Computed values

| compound | space group | functional | result |
|---|---|---|---|
| Zr2B | R-3m | DFT (r2SCAN) | atomic volume 17.0 Å³/atom |
| t-HfO2 (001)/scheelite HfGeO4 (001) | - | r2SCAN+rVV10 with HSE06 band edges | VBO (film − the substrate) 0.269 eV; CBO (film − the substrate) 0.331 eV |
| tetragonal Ga2AsP (100) [zincblende (110)]/cubic BAs (110) | - | r2SCAN+rVV10 with HSE06 band edges | VBO (film − the substrate) -0.404 eV; CBO (film − the substrate) -0.399 eV |
| trigonal SrMg2Sb2 (0001)/tetragonal PbTiO3 (100) | - | r2SCAN+rVV10 with HSE06 band edges | VBO (film − the substrate) 2.44 eV; CBO (film − the substrate) 0.875 eV |